clean Si(001)-2×1 whose outermost atomic layer is Ge, reaction In (adatom) + Ge (top layer) → In (top layer) + Ge (adatom) (an adatom's exchange into the top layer), in-plane supercell area 2.36 nm²; HSE06-D3(BJ)//r2SCAN+rVV10 (remark: not checked against measurements); reaction energy (ΔE<sub>rxn</sub>): 1.23 eV; ΔE<sub>rxn</sub>, product at the best site found: 1.03 eV
alpha-quartz SiO<sub>2</sub> [P3<sub>2</sub>21], complex formed by a H interstitial defect and Al incorporated on the Si sublattice (H<sub>i</sub>–Al<sub>Si</sub>), charge -1, spin 1/2, about C1 symmetry, nucleus: H with 6 O at 2.24 to 2.48 Å, 1 Al at 2.44 Å and 1 Si at 2.53 Å, part of the defect and with the most spin; DD-PBE0 on HSE06 geometries (remark: this charge is never the stable one); isotropic component of the ¹H hyperfine tensor: 1444 MHz; electron–nuclear dipolar coupling A<sub>dip</sub> of ¹H (A∥ = A<sub>iso</sub> + 2A_dip): 2.21 MHz; net unpaired spin inside the atomic Voronoi polyhedron: 0.840 electrons
Si–N bond rupture upon HCl attack on the silicon nitride model compound Si(NH<sub>2</sub>)<sub>3</sub>-NHSiH<sub>3</sub> in aqueous media, extra explicit H2O: 3, etchant: 1 mol/L, preassociated, mechanism: associative; ωB97M-V/SMD//B3LYP-D4 (remark: this method missed its lab check; probably overstates the barrier, as another protonated group would leave first; ωB97M-V's Si-N barriers are far below those from measured etch rates); Gibbs free energy of activation ΔG‡ at 25 °C for the greatest climb from the reactants or any previously reached minimum (whether or not on the path): 135.9 kJ/mol; common logarithm of the transition-state theory (TST) rate per bond per second with 1 molar pre-associated etchant at 25 °C: -11.0
clean Mo(110) surface, reaction MoCp2H2 → C10H11Mo* + H* (by C-H scission; MoCp2H2 = bis(cyclopentadienyl)dihydridomolybdenum) at a full inhibitor layer of butanethiol (bound by BuSH → C4H9S* + ½ H2; 5.9 per nm²), less one molecule per cell,, at a gas pressure of 10 Pa, in a 1.54 nm² simulation cell; transition-state theory on r2SCAN+rVV10 (remark: not checked against measurements; from a constrained structure, not a true saddle; the inhibitors move aside, over an unknown barrier; the top may be a constrained point on the way into the layer; with estimated vibrations); Arrhenius activation energy for reaction from the adsorbed state (250 °C): 1.14 eV; log10(A / s⁻¹) for the reaction from the adsorbed state at 250 °C: 12.1; base-10 logarithm of the unimolecular rate constant from the adsorbed state in s⁻¹ at 250 °C: 1.1; log10(k<sub>rev</sub>/s⁻¹) at 250 °C: 6.6; log10 of the reactive uptake coefficient at 250 °C: -12.3
diamond(111), with one H on each top C atom, surface C atom (bonded to 4 C; 0.5 Å below the surface's top heavy atom; one of 16 alike); r2SCAN+rVV10; length of the shortest carbon–carbon bond: 1.53 Å; length of the longest carbon–carbon bond: 1.55 Å
clean TiN(100) surface, C atom (in C5H9O2; bonded to 4 C) of reacted tBuCOOH (split into C5H9O2 (on Ti) and H (on Ti)), adsorption density 0.86 nm⁻²; r2SCAN ΔSCF on r2SCAN+rVV10 geometries (remark: not checked against measurements; other products may be lower); initial-state part of the C 1s shift (relative to C bonded to 4 C in gaseous tBuCOOH, after adding the adsorbate-free surface's work function): -0.93 eV
clean W(110) surface, surface W atom (bonded to H and 10 W; level with the adsorbate-free surface's top heavy atom; one of 2 alike) beside reacted Hf(NMe2)4 (split into C8H23HfN4 (on W) and H (on W)), adsorption density 0.88 nm⁻²; r2SCAN on r2SCAN+rVV10 geometries (remark: other products may be lower); Bader atomic charge q(W) in the electronic ground state: 0.11 e; Bader charge of W with the core hole (hole charge included): -0.48 e; initial-state W 4f7/2 CLS range over like atoms (max − min): 0.05 eV
O<sub>3</sub> on anatase TiO<sub>2</sub>(101) after fluorination to 5.2 terminal and 5.2 bridging F per nm², adsorbed as the whole molecule, 0.86 per square nanometre; r2SCAN+rVV10; net Bader charge of the adsorbate: 0.01 e; change in vacuum level on adsorption: -0.19 eV
TaN (tantalum nitride) [P-6m2], free-standing (0001) nanofilm (thickness 0.72 nm), 5 atomic planes, Ta termination on each side, ordered O adsorption on the top surface at 6.7 atoms nm⁻², [1-100] transport at 300 K; DFT (r2SCAN) (remark: not checked against measurements; a slightly lower magnetic state may exist); ballistic Landauer conductance per width: 7.38 G₀/nm; area-normalized ballistic conductance: 0.793 ×10¹⁵ S/m²; ballistic conductance per unit area relative to bulk: 22.1; σ/σ<sub>bulk</sub> (same constant τ): 19.6
gas-phase DI process e⁻ + C(OH)<sub>2</sub> → 2e⁻ + C(OH)⁺ + OH; PBE0-D3(BJ)//ωB97X-D3(BJ) (remark: not checked against measurements); thermodynamic threshold energy at 0 K: 12.79 eV
elementary step CH<sub>3</sub>C(CH<sub>3</sub>)NC(CH<sub>3</sub>)N* → CH<sub>3</sub>C(CH<sub>2</sub>)NC(CH<sub>3</sub>)N* + H* at the Al/Ni-terminated (110) surface of NiAl; harmonic transition-state theory on rev-vdW-DF2 (remark: this method missed its lab check on barriers); lg(k<sub>fwd</sub>/s⁻¹) at 200 °C: 7.2; lg(k<sub>fwd</sub>/s⁻¹) at 300 °C: 8.2; lg(k<sub>fwd</sub>/s⁻¹) at 400 °C: 8.9; base-10 logarithm of the per-site reverse rate constant in s⁻¹ at 300 °C and unit coverages: 7.0
polar o-Hf<sub>0.5</sub>Zr<sub>0.5</sub>O<sub>2</sub> with 3.12% of the cations replaced by Ca and 1.56% of the O sites left vacant as compensation, biaxially strained (0%) (001) film, single Zr<sub>16</sub>Hf<sub>15</sub>CaO<sub>63</sub> SQS, coherent polarization reversal, O-crossing path through Pbcm (cation planes traversed); DFT-PBEsol (remark: the same calculation in r2SCAN+rVV10 missed its lab check; real films switch at far lower fields); intrinsic coercive field for forward switching, from the steepest slope of the energy path: 17.2 MV/cm; intrinsic E<sub>c</sub> from the steepest slope of the path (backward): 17.3 MV/cm
octafluorocyclobutane adsorbed on bare amorphous InGaZnO4, adsorbed as the whole molecule, 0.86 per square nanometre; ωB97M-V//r2SCAN+rVV10 (remark: not checked against measurements; one small patch, and a learned potential made the glass); electronic adsorption energy ΔE<sub>ads</sub>, exothermic negative: -0.87 eV
isolated neutral Si–Cr diatomic system, lowest state identified, spin-unrestricted SCF; scalar-relativistic Hartree-Fock (remark: unlike r2SCAN's); number of spin-up minus spin-down electrons with the atoms 0.35 Å apart: 2; number of spin-up minus spin-down electrons with the atoms 0.6 Å apart: 2; number of spin-up minus spin-down electrons with the atoms 0.8 Å apart: 4; number of spin-up minus spin-down electrons with the atoms 0.9 Å apart: 4; number of spin-up minus spin-down electrons with the atoms 1 Å apart: 4
TiB<sub>2</sub> (titanium boride) [P6/mmm], vacancy-mediated migration of Si, substitutional on the Ti site, paired with V_Ti; PBEsol on r2SCAN geometries (remark: not checked against measurements; may not be converged with the cell's size); solute–vacancy binding energy (positive = attractive): 0.57 eV
wurtzite-structure ZnO with 66.7% of its cation sites occupied by Mg, (0001) monodomain film, in-plane biaxial strain +1%, a single quasi-random Mg<sub>32</sub>Zn<sub>16</sub>O<sub>48</sub> configuration; DFT-PBEsol (remark: not checked against measurements); elastic constant C<sub>11</sub>: 189 GPa; elastic constant C<sub>12</sub>: 104 GPa; elastic constant C<sub>13</sub>: 98 GPa; elastic constant C<sub>33</sub>: 130 GPa; elastic constant C<sub>44</sub>: 51 GPa